DFT results

formula, space group, case, functional, remark, result
CaZn3O4, "Cm, no. 8", "missing Zn atom (V_{Zn}), site 2a at 0.24 0 0.89", r²SCAN with HSE06 band edges, further charges may be stable, unpaired electrons (charge +3) 1; unpaired electrons (charge +2) 0.00; unpaired electrons (charge 0) 0.00; unpaired electrons (charge -1) 1; unpaired electrons (charge -2) 0.00
BaSr4Au2O8, "I4/mmm, no. 139", La replacing Ba (La_{Ba}), r²SCAN with HSE06 band edges, further charges may be stable, unpaired electrons (charge +1) 0.00; unpaired electrons (charge 0) 1